Computed values

ωB97X-D3(BJ) predicts that gaseous GaMe2(SMe)⁻ (doublet, anion of: (methanethiolato)dimethylgallium) has a Ga-C distance (center to ligand) of 2.031 Å, a Ga-S distance of 2.333 Å, a C-Ga-C angle of 113 degrees, a smallest C-Ga-S angle of 105 degrees and a largest C-Ga-S angle of 107 degrees.

PBEsol predicts that monoclinic P21/c ZrO2 co-doped with Al (12.5%) and W (6.25%) on the cation sublattice (stress-free, one quasi-random Zr26Al4W2O64 cell) has a mean static permittivity (at fixed strain) of 21.5, a lowest principal static permittivity (at fixed strain) of 16.9, a middle principal static permittivity (at fixed strain) of 21.5 and a highest principal static permittivity (at fixed strain) of 26.2.

PBE0-D3(BJ)/SMD//B3LYP-D4 predicts that the aqueous oxidation of the Si-H bond of SiH2(SiH3)-H (a cluster model of silicon) by HO2⁻ (3 further explicit waters, etchant at 1 mol/L, multistep oxidation) (remark: this method missed its lab check; the change with temperature is unreliable) has a log10 of the Eyring rate per bond in s⁻¹ (80 °C, 1 mol/L of etchant) of 1.4.

r2SCAN+rVV10 predicts that Pt_5 cluster on the clean GaN(10-10) surface (lowest flat-lying form) has a shortest Pt-Pt distance within the cluster of 2.52 Å, a shortest distance to a surface N atom of 1.97 Å, a net Bader charge on the cluster of -0.64 e, a net Hirshfeld spin moment on the cluster of 0.2 μB and an adhesion energy against the free cluster frozen in this shape (positive if bound) of 12.17 eV.

r²SCAN predicts that the intrinsic stacking fault on (111) in SiC (space group F-43m) (with 2×10²⁰ free electrons per cm³) has an expansion normal to the fault of 0.017 Å.

PBEsol (partly with r2SCAN force constants) + Boltzmann transport (3- and 4-phonon and isotope scattering) predicts that m-hafnium oxide (averaged over directions) (remark: not checked against measurements; the host's anharmonic force constants fit less well than usual) has a lattice thermal conductivity at 200 K of 22.1 W/(m K), a lattice thermal conductivity at 300 K of 13.1 W/(m K), a lattice thermal conductivity at 400 K of 9.51 W/(m K) and a lattice thermal conductivity at 600 K of 6.29 W/(m K). As measured, it has a thermal conductivity of 1.14 W/(m K) (monoclinic).

r2SCAN+rVV10//rev-vdW-DF2 predicts that SiHCl3(ads) → SiHCl2(ads) + Cl(ads) on C54-TiSi2(131) (Si/Ti termination, a < b < c) (remark: not checked against measurements) has a reaction energy (each species adsorbed separately) of -2.09 eV.

HSE06 on r2SCAN geometries predicts that an O atom (bonded to 3 Ga; 3.87 Å from the defect) at interstitial H (charge +1; as a hydroxyl; nearest metals Ga at 2.4 Å, Ga at 2.5 Å, Ga at 2.7 Å, Ga at 3.1 Å and Ga at 3.3 Å) in a-Ga2O3 (remark: such values missed their lab check; a learned potential made the glass; includes a lasting rearrangement of the glass) has a quadrupole coupling C_Q of ¹⁷O of 4.65 MHz.

optB88-vdW//r2SCAN+rVV10 gives the reaction C2F3O2* + H* → CF3COOH at a full inhibitor layer of CF3COOH (bound by CF3COOH + OH* → C2O2F3* + H2O; 3.6 per nm²) on amorphous Al2O3 with 7.2 OH per nm² (1.11 nm² cell) (remark: r2SCAN+rVV10 missed its lab check on layers' densities and losses; one patch of a glass that a learned potential made; the slab has a lower form) an activation barrier of 0.77 eV, a reaction energy (to the adsorbed products) of 0.63 eV, a reaction energy (to the separated products) of 1.61 eV and a desorption energy of the gaseous product of 0.98 eV.

optB88-vdW//rev-vdW-DF2 gives Ru(acac)2(CO) adsorbed on Ru(10-11) (acac: acetylacetonate) (remark: the same calculation in rev-vdW-DF2 missed its lab check; some starts fell apart, so it may be short-lived) a formation energy (against Ru(s), CH4(g), H2O(g) and H2(g)) of 8.00 eV.

r2SCAN+rVV10 predicts that the reaction [C4H9S]* + HfCl4 → Cl* + [C4H9S]HfCl3 at a full inhibitor layer of butanethiol (bound by BuSH + OH* → C4H9S* + H2O; 5.2 per nm²) on amorphous InGaZnO4 with 6.9 OH/nm² (1.16 nm² cell) (remark: not checked against measurements; in the adsorbed product the ligand only bridges to the surface; one patch of a glass that a learned potential made; the slab has a lower form) has a reaction energy (from the separated reactants to the adsorbed products) of -0.97 eV.

r2SCAN+rVV10 predicts that trimethyl(pyrrolidino)silane adsorbed on amorphous SiO2 with 2.1 OSiMe3 and 2.1 OH per nm² (coverage 0.69 per nm², intact) (remark: one small patch, and a learned potential made the glass; the surface is metastable, as it has a lower form) has a deformation energy of the surface of 0.08 eV, a deformation energy of the adsorbate of 0.02 eV, an interaction energy of the deformed adsorbate and surface of -0.79 eV and a nonlocal dispersion term of the adsorption energy of -0.59 eV.